We ran DFT (r2SCAN) on SrCaRh₂Zn (Imm2) and found that its bulk modulus is 74 GPa. When Rb3Dy2YS6 (C2/m) is calculated with r²SCAN+rVV10, the hole mass (along b) is 0.66 m_e, the hole mass (along a) is 0.66 m_e and the hole mass (normal to the ab plane) is 4.5 m_e.